DFT results

Compound & Symmetry & Theory & n (E ∥ b, λ = 589 nm) & Refractive index at 589 nm for light polarized at 13° to a & Index of refraction at 589 nm for light polarized 41° from the c-axis \\
\hline
monoclinic BiPtF$_{7}$ & P2$_{1}$/c, #14 & r2SCAN shifted to the HSE06 gap + spin-orbit coupling & 1.82 & 1.85 & 1.86 \\